Simulation summary

1. PbGaO(BO3) (Pnma), (100) surface: r2SCAN surface energy σ 0.9 J m⁻²
2. K2Ag2Zn15 (R-3m): r2SCAN modulus of rigidity 29 GPa, E 76 GPa
3. iridium sulfide (IrS4) (P21/c): r2SCAN ΔEf -0.3 eV per atom
4. SrBiMnFeO6 (R3): r2SCAN+U+rVV10 mass per unit volume 7.23 g/cc, E_hull (compound itself excluded from the hull) 0 meV atom⁻¹
5. Sc12Cu5In intermetallic (Immm), (010)-oriented surface: r2SCAN work function Φ 3.0 eV
6. PbSn3 intermetallic (P-4m2), (110)-oriented surface: r2SCAN+rVV10 surface energy σ 0.7 J m⁻²
7. scandium iron silicide (ScFe3Si2) (P6/mmm), face: (0 0 1): r2SCAN E_surf of the energetically most favourable (001) termination 1.33 J m⁻², work function of the most stable (001) termination 3.16 eV
8. indium aluminum arsenide (In7AlAs8) (F-43m), vanadium at the aluminum position: the study of a defect (r2SCAN+rVV10, against HSE06's band edges) E_f(defect) at EF = (EV + EC)/2 for the most favorable chemical potentials 1.13 eV, defect formation energy at mid-gap on the lowest-energy site under the most favorable growth conditions 1.13 eV
9. In3GaBi4 intermetallic (P-43m), (211)-oriented surface: r2SCAN+rVV10 surface energy σ 0.5 J m⁻²
10. Ti12Sn3GeO32 (C2): r2SCANh average volume per atom 10 Å³ per atom
11. magnesium vanadium oxide (Mg2V4O9) (Cc): r2SCAN+U modulus of rigidity 95 GPa, E 246 GPa
12. Ni2In-type AlZr2: PBEsol modulus of rigidity 57 GPa, E 146 GPa
13. ilmenite-type LiAsO3, (0001)-oriented surface: r2SCAN ionization potential (IP) 6.7 eV
14. Ga2Mg2SeS4 (P-3m1), (0001)-oriented surface: r2SCAN+rVV10 surface energy σ 0.1 J m⁻²
15. C15 W2Hf (Fd-3m), (210)-oriented surface: r2SCAN work function Φ 3.8 eV
16. niccolite (NiAs): r2SCAN+rVV10 mass per unit volume 7.95 g/cc, cohesive energy 4.30 eV per atom, total density of states (TDOS) at EF 0.456 per eV per atom; vs experiment: density = 7.776 g/cm³ (niccolite, X-ray density)
17. Co2Pt3 intermetallic (R-3m): r2SCAN modulus of rigidity 99 GPa, E 260 GPa
18. Cs4KBi4 intermetallic (C2/m): r2SCAN+rVV10 magnetization M 0.0 μ_B/atom
19. barium nickel oxide (BaNiO2) (Cmcm): r2SCAN magnetization M 0.0 μ_B/atom
20. strontium aluminum germanide (Sr3AlGe2) (C2/m): r2SCAN magnetization M 0.0 μ_B/atom
21. Heusler AlNbCo2 (Fm-3m): r2SCAN+rVV10 mass per unit volume 7.61 g/cc, E_hull (compound itself excluded from the hull) -123 meV atom⁻¹, cohesive energy 5.58 eV per atom, total density of states (TDOS) at EF 0.20 per eV per atom
22. calcium zinc oxide (Ca4ZnO5) (I4): r2SCAN r2SCAN-calculated ε_inf 3.78
23. magnesium zinc sulfide (Mg2ZnS3) (Cc): HSE06 computed band gap 4.2 eV
24. Ni4GeAs (Pnma), (114) surface, slab: large: r2SCAN hydrogen adsorption energy calculated with the r²SCAN functional -0.73 eV, nitrogen adsorption energy calculated with the r²SCAN functional 0.32 eV, E_ads(H) − E_ads(N) (r2SCAN) -1.049 eV
25. UAlGe2 (P4/mmm): r2SCAN average energy of a set of vacancies 1.21 eV
26. GaOF (P41212): HSE06 (remark: without LO-TO splitting) ω_max(Γ) 787 cm^-1
27. Hf3AsN (Cmcm): r2SCAN magnetization M 0.0 μ_B/atom
28. zirconium tin fluoride (ZrSn2F8) (P-1): HSE06 computed band gap 4.8 eV
29. PbCu2SiS4 (P3221), (01-11) surface: r2SCAN surface energy σ 0.4 J m⁻²
30. sodium iridium selenide (NaIrSe2) (R-3m), (10-17)-oriented surface: r2SCAN+rVV10 surface energy σ 0.8 J m⁻²
31. EuMgPd intermetallic (Pnma): BEEF-vdW (remark: the magnetic order is undecided) magnetization M 2.4 μ_B/atom
32. LiCu2 intermetallic (Fd-3m), (111)-oriented surface: r2SCAN work function Φ 3.4 eV